Computed values

r2SCAN+rVV10 predicts that a surface Zn atom (bonded to 2 O, and to 2 Cl of the adsorbate; 1.3 Å above the adsorbate-free surface's top heavy atom) beside the adsorbed product of the step TiCl3* → TiCl2* + Cl* (earlier: TiCl4 dissociates at its bond to Cl) on bare w-ZnO(10-10) (coverage 0.75 per nm²) (remark: the product may have lower forms) has a smallest bond length d(Zn–O) of 2.02 Å, a distance from Zn to its farthest bonded O neighbor of 2.06 Å, a shortest Zn(surface)–Cl(adsorbate) bond length of 2.25 Å and a d_max(Zn–Cl) to the adsorbate of 2.29 Å.
r2SCAN+rVV10 gives a surface Zn atom (bonded to 3 O, and to C of the adsorbate; 1.1 Å below the adsorbate-free surface's top heavy atom; one of 2 alike) beside adsorbed InCp (with a ligand detached from its metal) on clean amorphous InGaZnO4 surface (coverage 0.86 per nm²) (remark: one small patch, and a learned potential made the glass; partly dissociated, with a bond stretched by over 18%) a smallest bond length d(Zn–O) of 1.90 Å, a distance from Zn to its farthest bonded O neighbor of 2.07 Å and a length of the Zn-C bond to the adsorbed species of 2.19 Å.
r2SCAN+rVV10 predicts that a Zn atom (bonded to 2 O of the surface) of the adsorbed product of the step O-H* + O-Zn(OH)* → (O)2Zn* + H2O (earlier: ZnMe2 binds at O-H and loses Me as CH4, then H2O replaces the grafted group's Me with OH, releasing CH4) on amorphous SiO2 with 4.1 OH per nm² (coverage 0.69 per nm²) (remark: one small patch, and a learned potential made the glass; the surface is metastable, as it has a lower form; the product may have lower forms) has a d_min(Zn_ads–O_surf) of 1.80 Å, a longest Zn–O bond length to the surface of 1.82 Å and a vertical position with respect to the top non-H surface atom prior to adsorption of -0.5 Å.